When Zr2ZnN [Cmcm] is calculated with r2SCAN, the volumetric mass density is 6.97 g cm⁻³, the E_hull (compound itself excluded from the hull) is 26 meV atom⁻¹, the crystal binding energy relative to isolated atoms is 5.55 eV/atom and the electronic DOS g(EF) is 0.48 per eV per atom.
When Hf₅Ir₃ [P6₃/mcm] is calculated with r2SCAN, the volumetric mass density is 16.24 g cm⁻³, the E_hull (compound itself excluded from the hull) is 18 meV atom⁻¹, the crystal binding energy relative to isolated atoms is 7.50 eV/atom and the electronic DOS g(EF) is 0.87 per eV per atom.
When FeCo₂Sn₂ [Pmma] is calculated with r2SCAN, the volumetric mass density is 8.86 g cm⁻³, the E_hull (compound itself excluded from the hull) is 182 meV atom⁻¹, the crystal binding energy relative to isolated atoms is 4.01 eV/atom and the electronic DOS g(EF) is 0.57 per eV per atom.
We ran r²SCAN+rVV10 on Mg2SnSe4 [Pnma] and found that its volumetric mass density is 4.59 g cm⁻³, its E_hull (compound itself excluded from the hull) is 11 meV atom⁻¹ and its crystal binding energy relative to isolated atoms is 3.58 eV/atom.
When Y₄CO₃ [Pm-3m] is calculated with r2SCAN, the volumetric mass density is 5.96 g cm⁻³, the E_hull (compound itself excluded from the hull) is 70 meV atom⁻¹, the crystal binding energy relative to isolated atoms is 6.61 eV/atom and the electronic DOS g(EF) is 0.29 per eV per atom.
When Zr₉VO₂₀ [P1] is calculated with r²SCAN+U, the volumetric mass density is 5.69 g cm⁻³ and the E_hull (compound itself excluded from the hull) is 49 meV atom⁻¹.
We ran r2SCAN on Sc₄S₃ [Cmmm] and found that its volumetric mass density is 3.42 g cm⁻³, its E_hull (compound itself excluded from the hull) is 10 meV atom⁻¹, its crystal binding energy relative to isolated atoms is 5.38 eV/atom and its electronic DOS g(EF) is 0.47 per eV per atom.
When Cu₃Ag₇ [C2/m] (spin-restricted) is calculated with r2SCAN, the volumetric mass density is 10.06 g cm⁻³, the crystal binding energy relative to isolated atoms is 3.08 eV/atom and the electronic DOS g(EF) is 0.267 per eV per atom.
We ran r²SCAN+rVV10 on AuIn₃₁Te₁₆Se₃₂ [P1] (spin-restricted) and found that its volumetric mass density is 5.12 g cm⁻³ and its crystal binding energy relative to isolated atoms is 3.20 eV/atom.
We ran r²SCANh on Ba₇MgSn₁₂O₃₂ [Cm] (spin-restricted) and found that its volumetric mass density is 5.79 g cm⁻³.
When In2Bi [P63/mmc] is calculated with r2SCAN, the volumetric mass density is 8.38 g cm⁻³, the E_hull (compound itself excluded from the hull) is 85 meV atom⁻¹, the crystal binding energy relative to isolated atoms is 2.33 eV/atom and the electronic DOS g(EF) is 0.42 per eV per atom.
When Pd₄AlGe₃ [Cm] is calculated with r2SCAN, the volumetric mass density is 8.55 g cm⁻³, the E_hull (compound itself excluded from the hull) is 149 meV atom⁻¹, the crystal binding energy relative to isolated atoms is 4.35 eV/atom and the electronic DOS g(EF) is 0.33 per eV per atom.
We ran r2SCAN on PuCu₅Al₇ [Imm2] and found that its volumetric mass density is 6.54 g cm⁻³, its E_hull (compound itself excluded from the hull) is -9 meV atom⁻¹, its crystal binding energy relative to isolated atoms is 4.03 eV/atom and its electronic DOS g(EF) is 0.30 per eV per atom.
When TiPd₂Cu [Pmmn] is calculated with r2SCAN, the volumetric mass density is 9.54 g cm⁻³, the E_hull (compound itself excluded from the hull) is 15 meV atom⁻¹, the crystal binding energy relative to isolated atoms is 4.71 eV/atom and the electronic DOS g(EF) is 0.49 per eV per atom.
We ran r2SCAN on Ti₅Si₂C₃ MAX phase and found that its volumetric mass density is 4.46 g cm⁻³, its E_hull (compound itself excluded from the hull) is 12 meV atom⁻¹, its crystal binding energy relative to isolated atoms is 6.45 eV/atom and its electronic DOS g(EF) is 0.27 per eV per atom.
When ordered NbW₂.₅Mo₂.₅ [C2/m] is calculated with r2SCAN, the volumetric mass density is 13.64 g cm⁻³, the E_hull (compound itself excluded from the hull) is 10 meV atom⁻¹, the crystal binding energy relative to isolated atoms is 6.80 eV/atom and the electronic DOS g(EF) is 0.43 per eV per atom.